[PBEsol with a finer k-mesh on r2SCAN+rVV10 geometries] short-circuited SrRuO3/PbTiO3/SrRuO3 (001) capacitor with a tetragonal P4mm film and RuO2-terminated electrodes, 17 cation planes thick, ending in PbO, cubic perovskite SrRuO3 strained to fit the film, abrupt single-domain model (remark: the same calculation in r2SCAN+rVV10 missed its lab check; a band edge is near the Fermi level in r2SCAN+rVV10, so carriers may spill into the film; includes any change in the interface's bonding): change in the electron barrier on polarization switching (pointing away from the electrode minus toward it) = 1.12 eV
[RPBE on r2SCAN+rVV10 geometries] short-circuited SrIrO3/BaTiO3/SrIrO3 (001) capacitor with a tetragonal P4mm film and SrO-terminated electrodes, 17 cation planes thick, ending in TiO2, cubic perovskite SrIrO3 strained to fit the film, abrupt single-domain model (remark: the same calculation in r2SCAN+rVV10 missed its lab check; a band edge may be pinned at the Fermi level; includes any change in the interface's bonding): change in the electron barrier on polarization switching (pointing away from the electrode minus toward it) = 0.59 eV
[r2SCAN+rVV10] Cu(110)/wz-AlN(0001)/Cu(110) heterostructure under short-circuit conditions, 8 cation planes thick, fcc Cu strained to fit the film, abrupt single-domain model (remark: this method missed its lab check; includes any change in the interface's bonding): change in the electron barrier on polarization switching (pointing away from the electrode minus toward it) = 1.19 eV, change in the electron barrier on polarization switching (pointing away from the electrode minus toward it, scaled to a thick film) = 1.25 eV, effective screening length = 0.041 Å
[LDA on r2SCAN+rVV10 geometries] Al(111)/wz-Al0.67Sc0.33N(0001)/Al(111) heterostructure under short-circuit conditions, 8 cation planes thick, ordered alloy with zigzag chains of the rarer cation, fcc Al strained to fit the film, abrupt single-domain model, with 1 N removed and 1 O added for each outermost cation at its top interface, at the top electrode (remark: the same calculation in r2SCAN+rVV10 missed its lab check; an electrode reconstructed; carriers spilled into the film in r2SCAN+rVV10, so barriers and fields reflect a pinned band edge, not the interface; includes any change in the interface's bonding): change in the electron barrier on polarization switching (pointing away from the electrode minus toward it) = 0.82 eV
[spin-polarized r2SCAN+rVV10 on geometries relaxed without spin] polar tetragonal (P4mm) PbTiO3(001) slab between the (001) faces of two short-circuited aluminum electrodes, 17 cation planes thick, ending in TiO2, fcc Al strained to fit the film, abrupt single-domain model (remark: the same calculation in r2SCAN+rVV10 missed its lab check; sensitive to the k-mesh; carriers spilled into the film in r2SCAN+rVV10, so barriers and fields reflect a pinned band edge, not the interface; includes any change in the interface's bonding): change in the electron barrier on polarization switching (pointing away from the electrode minus toward it) = 0.11 eV
[TASK on r2SCAN+rVV10 geometries] orthorhombic (Pca2_1) Hf0.5Zr0.5O2(001) ferroelectric capacitor with Mo(110) electrodes at zero bias, 8 cation planes thick, ordered alloy, bcc Mo strained to fit the film, abrupt single-domain model, polarization counted from cubic fluorite, with Ti in place of all the outermost cations at its top interface, at the top electrode (remark: the same calculation in r2SCAN+rVV10 missed its lab check; includes any change in the interface's bonding): change in the electron barrier on polarization switching (pointing away from the electrode minus toward it) = -0.82 eV
[TASK on r2SCAN+rVV10 geometries] orthorhombic (Pca2_1) Hf0.5Zr0.5O2(111) ferroelectric capacitor with Ru(0001) electrodes at zero bias, 6 cation planes thick, ordered alloy, hcp Ru strained to fit the film, abrupt single-domain model, polarization counted from cubic fluorite, with 1/2 O removed and 1/2 N added for each outermost cation at its top interface, at the bottom electrode (remark: the same calculation in r2SCAN+rVV10 missed its lab check; includes any change in the interface's bonding): change in the electron barrier on polarization switching (pointing away from the electrode minus toward it) = -0.28 eV
[RPBE on r2SCAN+rVV10 geometries] orthorhombic (Pca2_1) Hf0.5Zr0.5O2(001) ferroelectric capacitor with Cu(110) electrodes at zero bias, 8 cation planes thick, ordered alloy, fcc Cu strained to fit the film, abrupt single-domain model, polarization counted from cubic fluorite (remark: the same calculation in r2SCAN+rVV10 missed its lab check; includes any change in the interface's bonding): change in the electron barrier on polarization switching (pointing away from the electrode minus toward it) = -0.11 eV